* tetragonal ordered Al₀.₅Ga₀.₅P [P4̄m2]: DFT-LDA hole conductivity effective mass (directional harmonic mean) 0.254 m0
* Si3As4 [P63/m]: PET-OMat-S (machine-learned potential) average volume per atom 25.5 Å^3/atom